Computed values

crystal; space group; method; remark; result
Na4AgCl5; Immm; r²SCAN+rVV10; -; calculated direct gap Eg,dir 3.599 eV
La6C2InSb; Fm-3m; PBEsol; -; mean atomic volume 27.2 Å³ per atom
CdBr3; C2; TASK; -; hole effective mass (harmonic mean over directions) 2.231 m_e
Sn2Cu4SeSTe4; Cm; MS-B86bl; -; average DOS within approximately ±0.4 eV of the Fermi level 0.244 states/eV per atom
GaCuY; C2/m; HSE06; -; incompressibility 81 GPa
MgPb4SSe4; I4/m; HLE17; -; effective mass of electrons 0.27 m_e
WSO6; Cmmm; MACE-MPA-0 (machine-learned potential); -; mean atomic volume 12.5 Å³ per atom
InGa6P4As3; R3m; PET-OMat-S (machine-learned potential); without LO-TO splitting; highest phonon wavenumber at q = 0 (without LO–TO splitting) 358 1/cm